{"formula": "PdP2", "sg": "C2/c", "xc": "hybrid DFT (HSE06)", "theoretical band gap [eV]": 1.00, "lab value": "band gap = 0.65 eV"}
{"formula": "GdBO3", "sg": "P-1", "xc": "DFT (r2SCAN)", "theoretical band gap [eV]": 4.66}